Ba5SiBi2 [Pnma] was studied in HSE06, where its computed least direct gap equals 0.90 eV, its computed band gap with spin-orbit coupling equals 0.59 eV and its computed least direct gap with spin-orbit coupling equals 0.59 eV. Within r2SCAN, Hf2MgRh4Zn [R-3m, no. 166] is found to have a wavelength (dip in reflectance) of 520 nm and a reflectance (dip in reflectance) of 30 %.